r2SCAN meta-GGA run on Zr3Ni (Cmcm) finished: interband ε2 (0.5 eV) = 78, interband ε2 (0.75 eV) = 59, interband ε2 (1 eV) = 50, interband ε2 (1.25 eV) = 43, interband ε2 (1.5 eV) = 37, interband ε2 (2 eV) = 24
r2SCAN meta-GGA run on CmIn (No. 123) finished: interband ε2 (3 eV) = 14, interband ε2 (5 eV) = 7.7
r2SCAN meta-GGA run on K1 P2 Rh2 (No. 139) finished: interband ε2 (0.5 eV) = 5.6, interband ε2 (0.75 eV) = 7.1, interband ε2 (1 eV) = 8.8, interband ε2 (1.25 eV) = 8.7, interband ε2 (1.5 eV) = 7.2, interband ε2 (2 eV) = 7.6
r2SCAN meta-GGA run on Ga1 Hf2 Nb1 (No. 123) finished: interband ε2 (0.5 eV) = 47, interband ε2 (0.75 eV) = 31, interband ε2 (1 eV) = 27, interband ε2 (1.25 eV) = 21, interband ε2 (1.5 eV) = 19, interband ε2 (2 eV) = 18
r2SCAN+rVV10 run on Sb2 Y1 (No. 12) finished: interband ε2 (0.5 eV) = 43, interband ε2 (0.75 eV) = 27, interband ε2 (1 eV) = 24, interband ε2 (1.25 eV) = 19, interband ε2 (1.5 eV) = 15, interband ε2 (2 eV) = 12
r2SCAN meta-GGA run on Ba2Pd3Ga4Sn (P-4m2) finished: interband ε2 (0.5 eV) = 64, interband ε2 (0.75 eV) = 59, interband ε2 (1 eV) = 33, interband ε2 (1.25 eV) = 26, interband ε2 (1.5 eV) = 24, interband ε2 (2 eV) = 17
r2SCAN meta-GGA run on Fe1 Ho1 Si1 (No. 129) finished: interband ε2 (0.5 eV) = 34, interband ε2 (0.75 eV) = 38, interband ε2 (1 eV) = 33, interband ε2 (1.25 eV) = 23, interband ε2 (1.5 eV) = 19, interband ε2 (2 eV) = 14
r2SCAN meta-GGA run on Ag1 Au4 Ga2 La1 (No. 166) finished: interband ε2 (3 eV) = 7.9, interband ε2 (5 eV) = 6.2
r2SCAN meta-GGA run on La3 Mg1 (No. 12) finished: interband ε2 (3 eV) = 7.1, interband ε2 (5 eV) = 3.3
r2SCAN meta-GGA run on Cr1 Zn4 (No. 87) finished: interband ε2 (3 eV) = 14, interband ε2 (5 eV) = 6.4
r2SCAN meta-GGA run on Mg1 Pd2 Sr1 Zn2 (No. 164) finished: interband ε2 (0.5 eV) = 58, interband ε2 (0.75 eV) = 25, interband ε2 (1 eV) = 30, interband ε2 (1.25 eV) = 12, interband ε2 (1.5 eV) = 9.7, interband ε2 (2 eV) = 15
r2SCAN meta-GGA run on B2 Ir2 Rh1 Y1 (No. 65) finished: interband ε2 (0.5 eV) = 52, interband ε2 (0.75 eV) = 39, interband ε2 (1 eV) = 21, interband ε2 (1.25 eV) = 19, interband ε2 (1.5 eV) = 20, interband ε2 (2 eV) = 20
r2SCAN meta-GGA run on Ba1 Ni4 Sb2 (No. 166) finished: interband ε2 (0.5 eV) = 46, interband ε2 (0.75 eV) = 38, interband ε2 (1 eV) = 30, interband ε2 (1.25 eV) = 22, interband ε2 (1.5 eV) = 18, interband ε2 (2 eV) = 10
r2SCAN meta-GGA run on YIn7 (Fm-3m) finished: interband ε2 (0.5 eV) = 184, interband ε2 (0.75 eV) = 108, interband ε2 (1 eV) = 54, interband ε2 (1.25 eV) = 42, interband ε2 (1.5 eV) = 35, interband ε2 (2 eV) = 18
r2SCAN meta-GGA run on Sc3NiAl5 (P-62m) finished: interband ε2 (3 eV) = 13, interband ε2 (5 eV) = 9.3
r2SCAN+rVV10 run on Au2 Bi2 Ca3 (No. 65) finished: interband ε2 (3 eV) = 10, interband ε2 (5 eV) = 5.8